Simulation summary

- trigonal PuCm2O6 in P-3m1, No. 164: r2SCAN+U electrons per atom (filled shells, Cm 5f) 6.9, band centre from the Fermi level (filled shells, Cm 5f) -1.75 eV, electrons per atom (filled shells, O 2p) 4.7, band centre from the Fermi level (filled shells, O 2p) -2.99 eV
- monoclinic Pr8C8Cl5 in P21/c, No. 14: r2SCAN electrons per atom (filled shells, Pr 5d) 1.9, band centre from the Fermi level (filled shells, Pr 5d) -3.39 eV, electrons per atom (filled shells, C 2p) 3.0, band centre from the Fermi level (filled shells, C 2p) -4.51 eV, electrons per atom (filled shells, Cl 3p) 5.4, band centre from the Fermi level (filled shells, Cl 3p) -6.07 eV
- Ba2PtCu in P21/m: r2SCAN electrons per atom (filled shells, Ba 5p) 6.0, band centre from the Fermi level (filled shells, Ba 5p) -14.18 eV, electrons per atom (filled shells, Pt 5d) 9.5, band centre from the Fermi level (filled shells, Pt 5d) -2.94 eV, electrons per atom (filled shells, Cu 3d) 9.9, band centre from the Fermi level (filled shells, Cu 3d) -2.79 eV
- C12H22F3OP in Cc: r2SCAN+rVV10 electrons per atom (filled shells, O 2p) 4.7, band centre from the valence band top (filled shells, O 2p) -2.69 eV, electrons per atom (filled shells, F 2p) 5.1, band centre from the valence band top (filled shells, F 2p) -6.41 eV
- triclinic Rb4GeWSe6 in P1, No. 1: r2SCAN+rVV10 electrons per atom (filled shells, Rb 4p) 6.0, band centre from the valence band top (filled shells, Rb 4p) -11.22 eV, electrons per atom (filled shells, Ge 4s) 1.5, band centre from the valence band top (filled shells, Ge 4s) -8.27 eV, electrons per atom (filled shells, Ge 4p) 2.2, electrons per atom (filled shells, W 5d) 4.8
- monoclinic Li3SnSiO4(BO3) in P21/m, No. 11: r2SCAN electrons per atom (filled shells, B 2p) 1.1, band centre from the valence band top (filled shells, B 2p) -3.48 eV, electrons per atom (filled shells, O 2p) 5.1, band centre from the valence band top (filled shells, O 2p) -2.39 eV
- hexagonal Zr5Sb3N in P63/mcm, No. 193: r2SCAN electrons per atom (filled shells, N 2p) 4.1, band centre from the Fermi level (filled shells, N 2p) -4.77 eV
- Fe4Pt5 in I4/mmm: r2SCAN electrons per atom (filled shells, Fe 3d) 6.5, band centre from the Fermi level (filled shells, Fe 3d) -3.63 eV, electrons per atom (filled shells, Pt 5d) 9.0, band centre from the Fermi level (filled shells, Pt 5d) -3.80 eV